At the DFT (PBE) level, the (010) surface of Ga3AlN4 [Cm] (4.7 Å film) shows an electron affinity of 3.90 eV.